Calculated properties

According to DFT-LDA, rhombohedral Fe2Co2Al (No. 166) (remark: doubtful: it includes the strain energy of another functional's geometry) has a ΔEf of -0.2 eV per atom.
According to PET-OMat-S (machine-learned potential), tetragonal Au2In3Sb (No. 115) has a ΔEf of -0.2 eV per atom.
At the DFT (PBEsol) level, rhombohedral Cr3N2 (No. 166) (remark: doubtful) shows a ΔEf of -0.4 eV per atom.
At the DFT (r2SCAN) level, Ca2TiGeO6 (Fm-3m) shows a ΔEf of -2.9 eV per atom.
According to DFT (r2SCAN), rhombohedral ordered In0.75Ga0.25As0.25Sb0.75 (No. 160) has a ΔEf of -0.3 eV per atom.
At the DFT (PBEsol) level, rhombohedral RbK2YI6 (No. 148) shows a ΔEf of -1.6 eV per atom.
According to DFT (PBEsol), SrAuAs (P-6m2) has a ΔEf of -0.9 eV per atom.
At the DFT (PBEsol) level, tetragonal Cs2RhF5 (No. 123) shows a ΔEf of -2.2 eV per atom.
According to DFT-LDA, monoclinic Nb3VSe10 (No. 6) (remark: doubtful: it includes the strain energy of another functional's geometry) has a ΔEf of -0.4 eV per atom.
According to AM05, tetragonal Rb2ZnH4 (No. 139) has a ΔEf of -0.2 eV per atom.
At the r²SCAN+D3(BJ) level, tetragonal ordered CuAl0.5Ga0.5Te2 (No. 82) shows a ΔEf of -0.4 eV per atom.
At the hybrid DFT (HSE06) level, tetragonal Sr2CuInO3Te (No. 129) shows a ΔEf of -1.8 eV per atom.
At the DFT (PBEsol) level, trigonal ordered Hg0.5Zn0.5S (No. 156) shows a ΔEf of -0.5 eV per atom.
At the DFT-LDA level, trigonal TiGe2O6 (No. 162) shows a ΔEf of -2.4 eV per atom.
At the optB88-vdW level, monoclinic Ca3In2As4 (No. 12) (remark: doubtful: it includes the strain energy of another functional's geometry) shows a ΔEf of -0.8 eV per atom.
According to DFT (r2SCAN), monoclinic cadmium pyroantimonate (Cd2Sb2O7) (No. 12) has a ΔEf of -1.4 eV per atom.